* α-cristobalite SiO2(101) with 4.9 single silanols per nm², reaction O-Sb(OEt)2* → O-Sb(OH)(OEt)* + CH2=CH2 (alkene elimination; following O-H* + Sb(OEt)3 → O-Sb(OEt)2* + EtOH; the grafted Sb is bonded to one O of the surface), 1.63 nm² cell: transition-state theory on ωB97M-V//r2SCAN+rVV10 (remark: not checked against measurements) log₁₀ of the first-order rate constant for barrier crossing at 100 °C, in s⁻¹ -18.4, log₁₀ of the first-order rate constant for barrier crossing at 200 °C, in s⁻¹ -11.8, log₁₀ of the first-order rate constant for barrier crossing at 300 °C, in s⁻¹ -7.5, log₁₀ of the first-order rate constant for barrier crossing at 400 °C, in s⁻¹ -4.4
* β-Si3N4(0001) surface with 6.0 NH2/nm² and 6.0 NH/nm², reaction N-H* + AlBr3 → N-AlBr2* + HBr (first ligand exchange), cell area 1.50 nm²: transition-state theory on r2SCAN+rVV10 (remark: this method missed its lab check on barriers; a higher saddle may lie on the way; the products lie above the transition state; the saddle may be that of another motion) log10 k for the surface reaction of the adsorbed reactant (k in s⁻¹, 100 °C) -4.7, log10 k for the surface reaction of the adsorbed reactant (k in s⁻¹, 200 °C) -0.8, log10 k for the surface reaction of the adsorbed reactant (k in s⁻¹, 300 °C) 1.7, log10 k for the surface reaction of the adsorbed reactant (k in s⁻¹, 400 °C) 3.5